cubic perovskite NbBaO₃ (Pm-3m) by r2SCAN → bulk elastic modulus 185 GPa
Mn3CoSi4 (R3) by r2SCAN → bulk elastic modulus 187 GPa